{"compound": "monoclinic HfO2", "space_group": "P21/c", "system": "Sr on Hf's site next to interstitial Cu, charge 0, spin 1/2, about C1 symmetry, nucleus: O with 1 Cu at 1.93 Å and 3 Hf at 2.12 to 2.21 Å, 1.93 Å from the atom with the most spin", "method": "r2SCAN on HSE06 geometries", "spin density integrated over the atom's Voronoi cell [electrons]": 0.104}
{"compound": "beta-Ga2O3", "system": "substitutional iron impurity at the gallium site adjacent to a substitutional nitrogen impurity at the oxygen site, charge +1, spin 5/2, on the Ga site with 6 O at a mean 2.00 Å and the O site with 3 Ga at a mean 1.87 Å, about Cs symmetry, nucleus: Ga with 6 O at 1.93 to 2.07 Å, 3.07 Å from the atom with the most spin, mean of 2 alike", "method": "DD-PBE0 on HSE06 geometries", "nuclear quadrupole coupling constant (NQCC) of gallium-69 [MHz]": 10.4, "spin density integrated over the atom's Voronoi cell [electrons]": 0.003}